First-principles data

formula  system  theory  remark  result
rock salt Al0.75Sc0.25N with C on 4.17% of the anion sites and O on 4.17% of the anion sites  stress-free, one quasi-random Al36Sc12C2N44O2 cell  r2SCAN  the same calculation in HSE06 missed its lab check  calculated band gap (counting any defect levels) 2.04 eV
ZnO  Bi at the Zn position, net spin 1 μB at charge +2 and 0 μB at charge +1  HSE06 + one-dimensional multiphonon theory  other routes probably dominate; depends on where the coupling is taken; such values missed their lab check badly, and real capture can be far faster  direct multiphonon capture cross-section at 300 K (hole capture at charge +1) 2.4e-20 cm²; direct multiphonon capture cross-section at 150 K (hole capture at charge +1) 3.1e-21 cm²; direct multiphonon capture cross-section at 450 K (hole capture at charge +1) 6e-20 cm²; direct multiphonon capture coefficient at 300 K (hole capture at charge +1) 2.2e-13 cm³/s; activation energy of the capture cross-section near 300 K (hole capture at charge +1) 0.07 eV